First-principles data

reaction Ir(chd)* → Ir* + chd* on Ir(111), chd: 1,3-cyclohexadiene; harmonic transition-state theory on RPBE//rev-vdW-DF2 (remark: DFT didn't follow the whole path); decadic logarithm of the forward rate coefficient in s⁻¹ at 200 °C -8.0; decadic logarithm of the forward rate coefficient in s⁻¹ at 300 °C -4.7; decadic logarithm of the forward rate coefficient in s⁻¹ at 400 °C -2.4; log₁₀(k_−1/s⁻¹), reverse step, per site with θ = 1 for each reacting adsorbate, T = 300 °C 7.9
diamond cubic silicon, F-Pt pair (F_{i}–Pt_{Si}), charge 0, spin 1/2, about Cs symmetry, nucleus: Si with 4 Si at 2.35 to 2.37 Å, 3.81 Å from the atom with the most spin, mean of 2 alike; HSE (remark: sensitive to the k-mesh); Voronoi spin population of the atom 0.042 electrons; PAW-sphere s spin population of the atom 0.003 electrons; p-orbital spin population in the atom's PAW sphere 0.009 electrons; d-orbital spin population in the atom's PAW sphere 0.004 electrons
rhombohedral indium gallium zinc oxide (space group R3m), F substituting for O (F_{O}), ordered structure, O site coordinated by 1 Ga and 3 Zn, +1 charge state, electron-phonon scattering neglected, defect concentration 1×10²⁰ cm⁻³, directionally averaged; HSE06 (partly with r2SCAN force constants) + T-matrix and Boltzmann transport (remark: the same calculation in r2SCAN missed its lab check on dopants that give free carriers; the defect's scattering is probably a little low; the real, disordered material conducts heat much less well); phonon thermal conductivity at 300 K with mean free paths limited to 20 nm by boundary scattering 5.34 W m⁻¹ K⁻¹; phonon thermal conductivity at 300 K with mean free paths limited to 100 nm by boundary scattering 9.18 W m⁻¹ K⁻¹; phonon thermal conductivity at 300 K with mean free paths limited to 1000 nm by boundary scattering 15.3 W m⁻¹ K⁻¹
a-InGaZnO (In:Ga:Zn = 3:1:2), O atom (neighbours Ga at 1.84 Å (which has 4 O), Zn at 1.96 Å (4 O), In at 2.16 Å (6 O)), sample from quench run 1, no defects, structurally rearranged to lower energy, line broadening of 1 eV, absolute energy scale set by the measured peak of ZnO; LAK with a full core hole on r2SCAN geometries (remark: not checked against measurements; a learned potential made the glass); oxygen K-edge photoabsorption cross section at peak 1 of 3 0.74 Mb; X-ray absorption cross-section σ at the 2nd of 3 O K-edge peaks 1.01 Mb; peak absorption cross section σ_peak at the oxygen K edge (3rd peak out of 3) 0.38 Mb
the gas-phase reaction Al(iPr)3 + NH3 → Al(iPr)2(NH2) + C3H8; ωB97M-V//PBE0-D3(BJ) (remark: not checked against measurements; the barrier from the reactants' complex may be much higher); single-step enthalpy barrier at 298 K from separated reactants 1.4 kJ/mol; Gibbs free energy of activation at 298 K and 1 bar (one step, relative to separated reactants) 52 kJ/mol; Gibbs free energy of activation at 500 K and 1 bar (one step, relative to separated reactants) 86 kJ/mol; Gibbs free energy of activation at 700 K and 1 bar (one step, relative to separated reactants) 118 kJ/mol
Co (0001), bare, reaction Ru(EtCp)2 → C14H17Ru* + H* (by C-H scission; Ru(EtCp)2 = bis(ethylcyclopentadienyl)ruthenium) at a full inhibitor layer of butanethiol (bound by BuSH → C4H9S* + ½ H2; 6.1 per nm²), cell footprint 1.47 nm², gas pressure set to 10 Pa; transition-state theory on rev-vdW-DF2//r2SCAN+rVV10 (remark: not checked against measurements; a surface atom is drawn up, over an unknown barrier; from a constrained structure, not a true saddle; with estimated vibrations); Ea(from adsorbed state, 250 °C) in the Arrhenius rate law 5.05 eV; common logarithm of the forward reaction rate coefficient (per second, from the adsorbed state) at 250 °C -35.6; log10 of the reaction probability per impingement at T = 250 °C -50.6
regular C-C bond with added O near the interface of SiO2 on the polar faces of 4H-SiC (model 4), interface 1 (SiO2 on the silicon face, (0001), of 4H-SiC), 1.1 Å into the 4H-SiC; r²SCAN (remark: one site in one model; the defect moves or rebonds away from this site; not checked against measurements); dissociation energy for release of a free O atom, defect charge q = 0 in both initial and final states 4.42 eV; binding energy with respect to free atomic oxygen for a mid-gap Fermi level in 4H-SiC (positive means favourable) 4.42 eV; energy released on binding a free O atom with the Fermi level at the bottom of the 4H-SiC conduction band 4.42 eV
amorphous SiO2 surface with OH at an areal density of 4.1 nm⁻², Ti atom (bonded to 4 O, and to O of the surface) of intact adsorbed Ti(OMe)4, surface coverage 0.69 nm⁻²; PBEsol ΔSCF on r2SCAN+rVV10 geometries (remark: not checked against measurements; one small patch, and a learned potential made the glass; the surface is metastable, as it has a lower form; less sure for a transition metal in a compound); core-level Ti 2p3/2 binding-energy shift (relative to Ti bonded to 4 O in gaseous Ti(OMe)4) 0.59 eV
aqueous oxidation of the Si-Si bond of Si(GeH3)(SiH3)(OH)-SiH3 (a cluster model of SiGe) by peracetic acid, stepwise oxidative pathway, 1 M etchant, 3 added explicit waters; LC-ωPBE-D3(BJ)/SMD//B3LYP-D4 (remark: this method missed its lab check); free energy of activation ΔG_act (25 °C, max. rise from reactants or any prior minimum) 112.3 kJ/mol; decadic logarithm of the Eyring–Polanyi rate per bond in s⁻¹ at 25 °C with etchant at 1 mol dm⁻³ -6.9
Pd–Ta pair (neutral atoms, isolated), positive sign corresponds to δ+ on Ta, lowest electronic state obtained; scalar-relativistic r2SCAN; dipole moment at R = 0.4 Å -0.73 D; dipole moment at R = 0.45 Å 0.52 D; dipole moment at R = 0.5 Å 1.20 D; dipole moment at R = 0.6 Å 2.98 D; dipole moment at R = 0.7 Å -0.23 D; dipole moment at R = 0.8 Å 2.62 D
rock salt GaN with Be on 4.17% of the cation sites and O on 4.17% of the anion sites, stress-free, one quasi-random Ga46Be2N46O2 cell; r²SCAN (remark: the same calculation in r2SCAN+rVV10 missed its lab check); energy relative to the wurtzite phase 913.0 meV per formula unit
one magnesium atom incorporated on the aluminum sublattice of NiAl at 2.1 Å below the Al/Ni-terminated (110) face; rev-vdW-DF2; z(Mg) − z(top atoms of clean surface) -2.10 Å; shift of Mg from its lattice site 0.02 Å; distance from the magnesium atom to its nearest nickel neighbor 2.49 Å; distance from the magnesium atom to its nearest aluminum neighbor 2.87 Å; net charge on magnesium (Bader partitioning) 1.50 e; maximum host-atom displacement 0.11 Å
thermal ALD of IrAl on Al/Ir-terminated IrAl(110) from Ir(C2H4)2Cp, then AlCl3, then H2, doses: 10 Pa for 2 s then 100 Pa for 10 s then 100 Pa for 10 s, with 5 s purges; a mean-field microkinetic model on r2SCAN+rVV10//rev-vdW-DF2 (worse than guessing on published processes) (remark: this model missed its lab check; the model has no sink for the precursor's carbon, so any that stays limits growth; self-limited growth, off the film's composition); net Al growth per cycle at 300 °C 0.57 atoms/nm²; net Ir growth per cycle at 300 °C 0.85 atoms/nm²
gas-phase dissociative electron attachment e⁻ + SnMe3(GeH3) → SnMe2(GeH3)⁻ + CH3; r2SCAN-D4//ωB97X-D3(BJ) (remark: not checked against measurements); thermochemical threshold Eth(0 K) 0.65 eV
reaction Zr(N(CH3)2)4* + H* → Zr(N(CH3)2)3* + HN(CH3)2* on Si-terminated ZrSi2(021) (axes c < a < b); optB88-vdW//rev-vdW-DF2 (remark: the same calculation in rev-vdW-DF2 missed its lab check; the saddle is only one stage's, and another may be higher; a much lower path may exist; DFT didn't follow the whole path); ETS − EIS, with the reactants adsorbed separately as the initial state 1.39 eV
aqueous reaction with reactants H2O2 and In(OH)2(AsH2)(H2O) and products H2O and In(OH)2(OAsH2)(H2O), non-ionized species at 1 mol·L⁻¹ in pure water, solvent not modeled explicitly; DLPNO-CCSD(T)/CBS//B3LYP-D4 plus ωB97M-V/SMD solvation (remark: checked against only a few measurements); ΔG_rxn at 25 °C -273.3 kJ/mol
trigonal Ni2Al3(0001) surface (space group P-3m1), outer planes as cut: Ni/Al/Ni/Al at depths of 0.0/0.7/1.4/2.4 Å, axes: 4.0 × 4.0 × 4.9 Å; RPBE//rev-vdW-DF2 (remark: not checked against measurements); surface energy σ (at mid-range chemical potentials) 2.5 J/m2
bare Mo(110), C atom (in C4H10Al; bonded to 2 H, C and Al, and to Mo of the surface) of reacted AlEt3 (split into C4H10Al (on Mo) and C2H5 (on Mo)), coverage 0.89 per nm²; PBEsol ΔSCF on r2SCAN+rVV10 geometries (remark: not checked against measurements; other products may be lower); core-level C 1s binding-energy shift (relative to C bonded to 2 H, C and Al in gaseous AlEt3, after adding the adsorbate-free surface's work function) -0.99 eV
short-circuited MIM structure (insulator: wurtzite AlN(0001), electrodes: MoSi2(110)), 8 cation planes thick, tetragonal MoSi2 strained to fit the film, abrupt single-domain model, polarized from bottom to top, with one N moved from the film's outermost layer into the electrode at the bottom interface, one per 75 Å², neutral cell; PBEsol on r2SCAN+rVV10 geometries (remark: not checked against measurements; an electrode reconstructed); total-energy change for uptake of that nitrogen atom by the electrode 3.11 eV
antipolar Pbca phase of HfO2 with Al and Ta substituted on 12.5% and 12.5% of the cation sites, respectively, σ = 0, single SQS configuration, Hf24Al4Ta4O64; r2SCAN+rVV10 (remark: not checked against measurements); smallest of the three pseudocubic lattice parameters 4.930 Å; intermediate-length cell edge in the pseudocubic setting 5.003 Å; pseudocubic long-axis length 5.158 Å
hcp Ru(0001) / 14.7 O atoms per nm² / CsCl-type NiAl(110) junction, bottom-to-top order, commensurate at 13:7 surface unit cells, ≤1.1% strain, close-packed directions aligned; r2SCAN + Landauer transport (remark: this method missed its lab check on sharp joins of pure metals; an idealized interface; a lower structure may exist); specific resistance for spin-up electrons 5.57 fΩ m²; RA of the spin-down channel alone 5.54 fΩ m²
gas-phase dissociative ionization e⁻ + Zn(OiPr) → Zn⁺ + OiPr + 2 e⁻; r2SCAN-D4//ωB97X-D3(BJ) (remark: not checked against measurements); thermochemical threshold Eth(0 K) 10.78 eV
wurtzite GaN co-doped with Zn (25% of cation sites) and Si (25% of cation sites), fully relaxed, one Ga24Zn12Si12N48 SQS, uniform switching through the layered hexagonal (P6_3/mmc) structure; HSE06 on r2SCAN+rVV10 geometries; calculated band-gap energy (at the transition state) 2.4 eV
a-InGaZnO (In:Ga:Zn = 1:2:1), Zn atom (bonded to 3 O; to 4 O without the defect; 1.51 Å from the defect) at an O vacancy (charge 0; the missing O was bonded to 1 Ga and 3 Zn; nearest metals Zn at 1.5 Å, Zn at 1.6 Å, Zn at 1.6 Å, Ga at 2.7 Å and In at 3.5 Å); HSE06 on r2SCAN geometries (remark: such values missed their lab check; a learned potential made the glass; the sign means little, as η is near 1); ⁶⁷Zn C_Q 22.2 MHz